Within r2SCAN, La₂ZnPtO₆ (space group C2/m, monoclinic) is found to have a unit-cell parameter a of 9.776 angstrom, a lattice parameter b of 5.549 angstrom and a unit-cell edge length c of 5.687 angstrom.

A neutral Ta-on-Zn antisite in TaPd₉Zn₂ (space group P4/mmm, tetragonal) (48-atom host supercell, chemical potentials taken from the elemental phases) was studied in PBEsol, where its E_f equals -1.47 eV.

Within AM05, Pb₄SnSe₅ (space group C2/m, monoclinic) is found to have a computed HOMO-LUMO energy gap ΔE_HL of 0.149 eV.

Within HISS, SrCa₂Cu₉ (space group C2/m, monoclinic) is found to have a computed band gap E_g of 0.00 eV.